Simulation summary

When LiNiGa2 (P4/mmm) is calculated with r2SCAN+rVV10, the a* − b* is -5.0.
We ran r2SCAN on NiCu3Ga4Al4 (R-3m) and found that its a* − b* is 29.
We ran r2SCAN on CaY3Sc4Te8 (R-3m) and found that its a* − b* is 49.